Simulation summary

compound  symmetry  system  functional  remark  result
vacuum-separated HfO₂ (1̄11) slab containing 6 cation layers and constructed from the monoclinic structure (space group P21/c)  -  with 2 H2O taken up on each face, doped with 1 Ti for Hf per 44 Å² cell, dopants in the outermost cation layer  r2SCAN on r2SCAN+rVV10 geometries  not checked against measurements  solution energy (taking up rutile TiO2 and giving off monoclinic HfO2) 0.178 eV per Ti
reactant complex of the gas-phase abstraction Ti(N(CH3)2)2Cl2 + O → Ti(CH3NCH2)(N(CH3)2)Cl2 + OH  -  on the triplet surface  r2SCAN-D4//ωB97X-D3(BJ)  not checked against measurements  enthalpy at 298 K relative to the separated reactants -335.5 kJ/mol
Al₃Hf  No. 139  freestanding 0.7-nm-thick (112)-oriented thin film, D022-type, 3 atomic planes  RPBE on rescaled r2SCAN geometries  -  density of states at the Fermi level 0.662 states/(eV atom)
3C-carborundum  -  Cu_Si defect, charge state -1, 2 unpaired electrons, free-carrier scattering neglected, defect concentration 1 × 10²⁰ cm⁻³  r2SCAN + T-matrix and Boltzmann transport  this method missed its lab check on dopants that give free carriers; leaves out scattering by the defect's spin or reorientation; may not be converged in the phonon mesh; rough, as its electronic state depends on the k-points; sensitive to a small gap between the defect's levels  lattice thermal conductivity at 300 K (with only the defect's mass change) 294 W/(m K)
SiO₂(101) (α-cristobalite, 4.9 single silanols/nm²)  -  band of the antisymmetric Hf-Cl stretch of Cl bonded to Hf (one mode per cell) at the reacting site after the step Ga-O-H* + HfCl4 → Ga-O-HfCl3* + HCl (earlier: GaMe3 binds at O-H and loses Me as CH4, then H2O replaces the grafted group's Me with OH, releasing CH4 (twice)), 1.6 nm² surface cell  PBEsol  not checked against measurements; another conformer than in r2SCAN+rVV10; the product may have lower forms; less sure, as it couples to atoms that were held  infrared intensity (per cell, field normal to the surface) 6.5 km/mol
clean GaAs(110)  -  surface Ga atom (bonded to 3 As, and to N of the adsorbate; 0.4 Å below the adsorbate-free surface's top heavy atom) beside intact adsorbed NH3, surface coverage 0.74 nm⁻²  r2SCAN+rVV10  -  shortest bond length Ga-As 2.44 Å; longest bond length Ga-As 2.45 Å; bond length Ga-N (to the adsorbate) 2.10 Å
non-crystalline In-Ga oxide of metal composition In:Ga = 1:1  -  O atom (bonded to 1 In and 2 Ga at 1.85 to 2.12 Å), pristine, quenched model 5  r2SCAN  such values missed their lab check; a learned potential made the glass  quadrupole coupling C_Q of ¹⁷O 5.75 MHz; field-gradient asymmetry η 0.74
short-circuited W(110)/Hf₀.₅Zr₀.₅O₂(001)/W(110) capacitor with a polar Pca2_1 film  -  8 cation planes thick, ordered alloy, bcc W strained to fit the film, abrupt single-domain model, polarization counted from cubic fluorite, with Ti in place of all the outermost cations at its top interface, polarized away from the top interface  RPBE on r2SCAN+rVV10 geometries  not checked against measurements  out-of-plane electric field in the film (negative if it opposes the polarization) 1.3 MV/cm
amorphous In-Ga-Zn oxide (In:Ga:Zn = 2:1:1)  -  O atom (bonded to 2 In, 1 Ga and 1 Zn; 2.75 Å from the defect) at an O vacancy holding one H (charge -1; as H on metal; the missing O was bonded to 1 In and 2 Ga; nearest metals Ga at 1.9 Å, Ga at 2.0 Å, In at 2.3 Å, In at 3.0 Å and Zn at 3.5 Å)  LAK on r2SCAN geometries  such values missed their lab check; a learned potential made the glass; it may ionize in a larger cell; metals trap two of the electrons, and in HSE06 such forms are almost never as stable as charge +1  quadrupole coupling C_Q of ¹⁷O -3.07 MHz
the reaction 4 Zn(C2H5)2(g) + WOF4(g) → W(s) + 4 Zn(C2H5)F(g) + 7/2 C2H4(g) + CO(g) + 3 H2(g)  -  -  RPBE//rev-vdW-DF2  this method missed its lab check, putting depositions too far uphill  electronic reaction energy 4.84 eV; reaction free energy with each gas at 1 bar (200 °C) -0.18 eV; reaction free energy with each gas at 1 bar (300 °C) -1.05 eV; reaction free energy with each gas at 1 bar (400 °C) -1.93 eV
polar orthorhombic HfO₂ (space group Pca2_1) with 6.25% of the cations replaced by Y and 3.12% by Mo  -  stress-free, single Hf₂₉Y₂MoO₆₄ special quasirandom structure, lowest-barrier path found without constraints for polarization reversal in 32 formula units  r2SCAN+rVV10  -  volume per cation site (at the transition state) 33.62 Å³; theoretical band gap (at the transition state) 2.67 eV
second saddle point for aqueous scission of the Si-O bond in Si(CH₃)₂(OH)-OSi(OH)₃ by the H₂PO₄⁻ anion (low-k SiCOH cluster model)  -  3 further explicit waters, etchant at 1 mol/L, associative path; at this point: H transfer  B3LYP-D4/C-PCM  -  Si-O distance (bond to the leaving group) 1.830 Å; magnitude of the imaginary frequency 467 cm-1
nickel (Ni)  No. 225  under (111)[11̄0] shear, all other stress components relaxed  RPBE  -  true shear stress (at 1.4% shear strain) 0.96 GPa; true shear stress (at 3.5% shear strain) 2.36 GPa; true shear stress (at 7% shear strain) 4.30 GPa; true shear stress (at 10.5% shear strain) 5.53 GPa; true shear stress (at 12.2% shear strain) 5.82 GPa; true shear stress (at 14% shear strain) 5.84 GPa
reaction Rh(MeCp)(chd)* → Rh(chd)* + (MeCp)* on Rh(211) precovered with 1.7 (MeCp) per nm²  -  1.78 nm² cell, chd: 1,3-cyclohexadiene  harmonic transition-state theory on optB88-vdW//rev-vdW-DF2  the same calculation in rev-vdW-DF2 missed its lab check on clean surfaces' barriers; the layer has a lower arrangement that the search missed; the barrier may be far too high, as the top wasn't joined to the reactant; no saddle, as the path falls straight to the products; may be too fast, as any rise to the separated fragments isn't counted  log10 of the reaction probability per collision from the gas (300 °C, if the layer doesn't block it) 0.0
gallium monophosphide (GaP)  -  Cr_Ga defect, lowest-energy configuration for each charge state  r2SCAN  not checked against measurements  relaxation volume (charge 0) 0.0 Å³; slope of the formation energy with tensile biaxial strain in the (001) plane (charge 0, minimum over orientations) -36 meV/%; slope of the formation energy with tensile biaxial strain in the (001) plane (charge 0, maximum over orientations) 18 meV/%; slope of the formation energy with tensile strain under uniaxial stress along [110] (charge 0, minimum over orientations) -53 meV/%; slope of the formation energy with tensile strain under uniaxial stress along [110] (charge 0, maximum over orientations) 17 meV/%
interstitial O near the interface of amorphous Al2O3 on amorphous InGa3Zn2O8  -  4.4 Å into the amorphous InGa3Zn2O8 from interface 1, bonded to 1 In + 2 O at charge +2, bonded to 1 Ga + 1 In + 1 Zn at charge -2, Fermi level at the VBM of amorphous InGa3Zn2O8, against O2 molecules  HSE06  one site in one model; the defect moves or rebonds away from this site; its depth differs with its charge; not checked against measurements  formation energy (charge -1) 2.98 eV; formation energy (charge -2) 4.22 eV